First-principles data

| Compound | Space group | Case | Functional | Remark | Result |
|---|---|---|---|---|---|
| hexagonal TiB$_{2}$ | - | vacancy-mediated B self-diffusion, path: the easiest | r²SCAN on a learned potential's paths | - | E$_{mig}$ 1.63 eV |
| GaAs | - | Sc migration by the vacancy mechanism, zinc-blende, on Ga's site, paired with a vacancy of Ga, charge -3 | HSE06 | this method missed its lab check | energy barrier for migration in three dimensions 2.07 eV |
| hexagonal BN | - | Al hopping between interstitial positions, q=+1 | RPA+ on r²SCAN's orbitals | this method missed its lab check | E$_{mig}$ (within the (0 0 1) plane) 0.10 eV |
| Sc2O3 | Ia-3 | Hf migration by the interstitial mechanism, bixbyite, charge +2, unpaired electrons: 2 | r2SCAN | - | 3D migration energy barrier E$_{m}$ 2.31 eV |
| SiC | - | O migration by the vacancy mechanism, 4H, on C's site, paired with a vacancy of C, charge +2 | HSE06 | this method missed its lab check | E$_{mig}$ (within the (0 0 1) plane) 4.23 eV |
| pyroxmangite (MnSiO3) | P-1 | Mn migration by the vacancy mechanism, charge: 2, path: the easiest | r²SCAN+U on a learned potential's paths | - | E$_{mig}$ 1.02 eV |
| anatase TiO$_{2}$ | - | Ge hopping between interstitial positions, q=+4 | HSE06 | this method missed its lab check | energy barrier for migration in three dimensions 1.41 eV |
| zinc-blende BAs | - | Sn hopping between interstitial positions, q=+2 | r2SCAN | r2SCAN's barrier changed by +1.13 eV from the smaller supercell to the larger, so it may not be converged in the cell's size; In r2SCAN the search met a form with two or more host atoms on other elements' sites, 2.9 eV under the path's top; this method missed its lab check | energy barrier for migration in three dimensions 3.09 eV |
| SnO2 | P42/mnm | Au migration by the interstitial mechanism, rutile, charge +1 | r2SCAN | - | [0 0 1] migration barrier 0.18 eV; upper bound to the energy barrier for migration in three dimensions 0.87 eV |
| zinc-blende GaP | #216 | vacancy-mediated Si diffusion on the Ga sublattice, q=-2 | r2SCAN | - | 3D migration energy barrier E$_{m}$ 2.55 eV; energy of the highest saddle point for an impurity jump 2.55 eV |
| α-Zn$_{2}$V$_{2}$O$_{7}$ | - | vacancy-mediated Zn self-diffusion, ion charge: 2, path: the easiest | r²SCAN on a learned potential's paths | - | E$_{mig}$ 0.92 eV |
| Ga2O3 | - | Al migration by the vacancy mechanism, β-phase, on Ga's site, paired with a vacancy of Ga, charge -3 | RPA+ on HSE06's orbitals | r2SCAN's barrier changed by -0.31 eV from the smaller supercell to the larger, so it may not be converged in the cell's size; r2SCAN's value in the smaller cell, where this and the later corrections are taken, differs from the larger cell's by 0.31 eV; this method missed its lab check | [0 1 0] migration barrier 2.18 eV |
| rhombohedral YOF | - | H hopping between interstitial positions, q=-1 | r2SCAN | this method missed its lab check | energy barrier for migration in three dimensions 1.30 eV |
| zircon-type HfSiO$_{4}$ | #141 | N hopping between interstitial positions, q=+3 | r2SCAN | - | 3D migration energy barrier E$_{m}$ 2.48 eV |
| monoclinic ZrO$_{2}$ | - | B hopping between interstitial positions, q=+3 | CCSD(T) embedded in RPA+ | this method missed its lab check | [0 0 1] migration barrier 0.67 eV |
| wurtzite ZnO | - | Br hopping between interstitial positions, q=-1 | RPA+ on r²SCAN's orbitals | this method missed its lab check | energy barrier for migration in three dimensions 0.85 eV |
| GaN | P63mc | Sn migration by the interstitial mechanism, wurtzite, charge +4 | HSE06 | In r2SCAN a form with the displaced host atom further from the guest, or the host further rearranged, lies up to 0.5 eV below the lowest compact form | E$_{mig}$ within the (0 0 1) plane 2.06 eV |
| fcc Rh | #225 | vacancy-mediated Mg diffusion on the Rh sublattice | r2SCAN | - | 3D migration energy barrier E$_{m}$ 1.90 eV; energy of the highest saddle point for an impurity jump 0.67 eV; activation energy for diffusion 3.69 eV; formation energy of a vacancy 1.81 eV; vacancy–solute binding energy (positive values indicate attraction) 0.01 eV |
| Sr$_{2}$Sb$_{2}$O$_{7}$ weberite | - | Sr hopping between interstitial positions, ion charge: 2, path: the easiest | r²SCAN on a learned potential's paths | - | E$_{mig}$ 0.06 eV |
| WS2 | P63/mmc | Se migration by the vacancy mechanism, bulk 2H, on S's site, paired with a vacancy of S, charge 0 | r2SCAN | At the highest saddle the closed shell isn't the lowest electronic state; If the spin changes on the way, to 2 unpaired electrons, the barrier in r2SCAN could be as low as 3.18 eV; If the spin changes on the way, to 2 unpaired electrons, the barrier in HSE06 could be as low as 3.23 eV | E$_{mig}$ within the (0 0 1) plane 3.32 eV; energy of the highest saddle point for an impurity jump 2.93 eV; upper bound to the energy barrier for migration in three dimensions 5.48 eV |
| Mg2IrSn | P63/mmc | Mg migration by the interstitial mechanism, path: the easiest | r²SCAN on a learned potential's paths | - | E$_{mig}$ 0.65 eV |
| polar orthorhombic HfO$_{2}$ | - | vacancy-mediated S diffusion on the O sublattice, q=0 | HSE06 | At the highest saddle the closed shell isn't the lowest electronic state; In earlier runs, with structures that HSE06 relaxed itself, its barrier was 2.83 eV, so r2SCAN's may not suit this or the later methods; this method missed its lab check | [1 0 0] migration barrier 2.94 eV |
| tin bromide (SnBr$_{2}$) | #62 | vacancy-mediated Br self-diffusion, ion charge: -1, path: the easiest | r²SCAN+rVV10 on a learned potential's paths | - | E$_{mig}$ 0.32 eV |
| Y2O3 | Ia-3 | Mg migration by the interstitial mechanism, bixbyite, charge +2 | HSE06 | - | 3D migration energy barrier E$_{m}$ 1.10 eV |
| Ca$_{2}$Pt$_{2}$Al intermetallic | #15 | Ca hopping between interstitial positions, path: the easiest | r²SCAN on a learned potential's paths | - | E$_{mig}$ 0.12 eV |
| ordered zinc-blende Si$_{0.5}$Ge$_{0.5}$ | - | vanadium hopping between interstitial positions, q=0, unpaired electrons: 1 | RPA+ on r²SCAN's orbitals | If the spin changes on the way, to 5 unpaired electrons, the barrier in r2SCAN could be as low as 0.89 eV; If the spin changes on the way, to 5 unpaired electrons, the barrier in HSE06 could be as low as 0.68 eV; If the spin changes on the way, to 3 unpaired electrons, the barrier in r2SCAN could be as low as 1.07 eV; If the spin changes on the way, to 3 unpaired electrons, the barrier in HSE06 could be as low as 0.86 eV | energy barrier for migration in three dimensions 1.57 eV |
| corundum Al$_{2}$O$_{3}$ | - | Ni hopping between interstitial positions, q=0 | RPA+ on r²SCAN's orbitals | this method missed its lab check | energy barrier for migration in three dimensions 1.64 eV |
| diamond-cubic Si | - | vacancy-mediated Sn diffusion on the Si sublattice, q=-1, unpaired electrons: 1 | HSE06 | this method missed its lab check | energy barrier for migration in three dimensions 1.54 eV |
| zinc-blende InP | - | La hopping between interstitial positions, q=+3 | HSE06 | - | energy barrier for migration in three dimensions 0.98 eV |
| scandium iridium germanide (Sc$_{2}$Ir$_{5}$Ge) | #55 | vacancy-mediated Ir self-diffusion, path: the easiest | r²SCAN on a learned potential's paths | - | E$_{mig}$ 2.18 eV |
| fluorite-type BaF$_{2}$ | - | vacancy-mediated F self-diffusion, q=+1 | RPA+ on HSE06's orbitals | - | E$_{m}$ (shortest jump, 3.10 Å) 0.39 eV |
| α-quartz GeO$_{2}$ | #152 | vacancy-mediated Cl diffusion on the O sublattice, q=+3 | r2SCAN | The guest and the vacancy have formal charges of one sign, so they may repel, and be kept together only by the definition | [0 0 1] migration barrier 2.59 eV; energy of the highest saddle point for an impurity jump 1.43 eV; upper bound to the energy barrier for migration in three dimensions 2.83 eV |